Calculated properties

DFT-PBEsol gives Mg2K2PAs (P4mm, #99) a Hill-averaged shear modulus GH of 20.60 GPa, a Young's modulus (Voigt–Reuss–Hill average) of 50.61 GPa, an elastic constant C11 of 74.35 GPa, an elastic constant C12 of 8.79 GPa and an elastic constant C13 of 17.78 GPa.